Calculated properties

Task: estimate the r²SCAN result for YIr2GeSi (P4/nmm).
Answer: occupation n_4p per Ge atom 2.8, barycentre of the filled part of the Ge 4p band referenced to the Fermi energy -4.22 eV, occupation n_3p per Si atom 2.8 and barycentre of the filled part of the Si 3p band referenced to the Fermi energy -4.43 eV

Task: estimate the r²SCAN result for La2IrAgZn4 (Amm2).
Answer: occupation n_4d per Ag atom 9.7, barycentre of the filled part of the Ag 4d band referenced to the Fermi energy -5.63 eV, occupation n_3d per Zn atom 10 and barycentre of the filled part of the Zn 3d band referenced to the Fermi energy -7.31 eV

Q: What does r2SCAN+rVV10 give for C12H19Cl3O2 (P2_1)?
A: The occupation n_2p per C atom is 2.9, the band center ε_2p − E_VBM of occupied C states is -3.34 eV, the occupation n_1s per H atom is 0.8, the band center ε_1s − E_VBM of occupied H states is -3.73 eV, the occupation n_2p per O atom is 4.4 and the band center ε_2p − E_VBM of occupied O states is -3.13 eV.

Task: estimate the r²SCAN result for Y3Si2O8Cl (Pnma).
Answer: occupation n_4d per Y atom 1.1, band center ε_4d − E_VBM of occupied Y states -2.85 eV, occupation n_3p per Si atom 0.9, band center ε_3p − E_VBM of occupied Si states -3.87 eV, occupation n_2p per O atom 5.0 and band center ε_2p − E_VBM of occupied O states -2.29 eV

Task: estimate the r²SCAN result for intermetallic Ba2Pt4Zn3In (P-4m2).
Answer: occupation n_5p per Ba atom 6.0, barycentre of the filled part of the Ba 5p band referenced to the Fermi energy -13.34 eV, occupation n_5d per Pt atom 9.3, barycentre of the filled part of the Pt 5d band referenced to the Fermi energy -3.02 eV, occupation n_3d per Zn atom 10 and barycentre of the filled part of the Zn 3d band referenced to the Fermi energy -7.24 eV

Q: What does r2SCAN+rVV10 give for KLi2YI6 (potassium lithium yttrium iodide) (R3)?
A: The occupation n_3p per K atom is 6.0, the band center ε_3p − E_VBM of occupied K states is -12.55 eV, the occupation n_4d per Y atom is 1.7, the occupation n_5p per I atom is 5.5 and the band center ε_5p − E_VBM of occupied I states is -1.19 eV.

Q: What does r²SCAN give for SnNbO4 (tin niobium oxide) (Cm)?
A: The occupation n_2p per O atom is 4.9 and the band center ε_2p − E_VBM of occupied O states is -4.08 eV.

Q: What does r²SCAN give for intermetallic Co3PdAl4 (P4/mmm)?
A: The occupation n_3d per Co atom is 8.1, the barycentre of the filled part of the Co 3d band referenced to the Fermi energy is -2.07 eV, the occupation n_4d per Pd atom is 9.3, the barycentre of the filled part of the Pd 4d band referenced to the Fermi energy is -4.34 eV, the occupation n_3p per Al atom is 2.3 and the barycentre of the filled part of the Al 3p band referenced to the Fermi energy is -4.44 eV.

Task: estimate the r2SCAN+rVV10 result for ZnCr2Te4 (Fd-3m).
Answer: occupation n_3d per Zn atom 10, barycentre of the filled part of the Zn 3d band referenced to the Fermi energy -7.69 eV, occupation n_3d per Cr atom 4.8, barycentre of the filled part of the Cr 3d band referenced to the Fermi energy -2.54 eV, occupation n_5s per Te atom 1.8 and barycentre of the filled part of the Te 5s band referenced to the Fermi energy -11.56 eV

Task: estimate the r²SCAN result for Li2PbSiS4 (I-42m).
Answer: occupation n_6s per Pb atom 1.9, band center ε_6s − E_VBM of occupied Pb states -6.91 eV, occupation n_6p per Pb atom 1.4, occupation n_3p per Si atom 2.2, occupation n_3p per S atom 4.9 and band center ε_3p − E_VBM of occupied S states -2.10 eV

Q: What does r²SCAN give for BaAuSnGe2 (barium gold tin germanide) (I4mm)?
A: The occupation n_5p per Ba atom is 6.0, the barycentre of the filled part of the Ba 5p band referenced to the Fermi energy is -14.04 eV, the occupation n_5d per Au atom is 9.6, the barycentre of the filled part of the Au 5d band referenced to the Fermi energy is -5.27 eV, the occupation n_5s per Sn atom is 1.5 and the barycentre of the filled part of the Sn 5s band referenced to the Fermi energy is -7.57 eV.

Task: estimate the r²SCAN result for PdFrAtO6 (P312).
Answer: occupation n_4d per Pd atom 7.8, band center ε_4d − E_VBM of occupied Pd states -3.58 eV, occupation n_6p per At atom 1.6, band center ε_6p − E_VBM of occupied At states -5.42 eV, occupation n_2p per O atom 4.8 and band center ε_2p − E_VBM of occupied O states -2.28 eV